DFT results

Formula  Space group  Case  Method  Remark  Surface energy [J m-2]  experiment
molybdenum phosphide (MoP)  P-6m2, #187  (11-20) surface plane, d_slab = 4.8 Å  DFT (PBEsol)  doubtful: it includes the strain energy of another functional's geometry  2.60  -
RbAuS  Cmcm  (100) surface, 6.6 Å film  PBEsol+D3(BJ)  -  0.49  -
Al2NP  R-3m  (11-20) surface, 7.8 Å film  PET-OMat-S (machine-learned potential)  -  0.84  -
rock-salt titanium monocarbide  Fm-3m, #225  (001) surface plane, d_slab = 8.6 Å  SevenNet-0 (machine-learned potential)  -  1.91  TiC (Fm-3m): mean surface energy = 1.19 J/m² (polycrystal)
hexagonal lanthanum(III) chloride  -  (0001) surface plane, d_slab = 10.8 Å  DFT (PBEsol)  -  0.40  -
Li2AuP  P63/mmc, #194  (0001) surface plane, d_slab = 15.6 Å  DFT-LDA  doubtful: it includes the strain energy of another functional's geometry  0.51  -
NbS2  P42/mnm  (100) surface, 9.0 Å film  DFT (PBE)  doubtful: it includes the strain energy of another functional's geometry  0.41  -
ordered Ba0.5Sr0.5Cl2  P4/mmm, #123  (101) surface plane, d_slab = 8.2 Å  DFT (PBE)  doubtful: it includes the strain energy of another functional's geometry  0.12  -
monoclinic HfO2  P21/c  (010) surface, 7.8 Å film  PW91  doubtful: it includes the strain energy of another functional's geometry  2.44  -
Al2AsSb  Cm  (010) surface, 13.2 Å film  DFT (PBEsol)  -  0.65  -
diindium pentatelluride (In2Te5)  I4/m, #87  (100) surface plane, d_slab = 8.0 Å  DFT (PBEsol)  -  0.24  -
hexagonal GST124  -  (10-11) surface plane, d_slab = 7.5 Å  PET-MAD-S 1.6 (machine-learned potential)  -  0.21  -